r²SCAN run on NdAl3(BO3)4 in #15 finished: K_0 = 198 GPa
r²SCAN run on ZrSi2 in Fddd finished: K_0 = 133 GPa
r²SCAN run on Fe5B2 in #65 finished: K_0 = 208 GPa
r²SCAN run on Nb4InAlC2 in #187 finished: K_0 = 176 GPa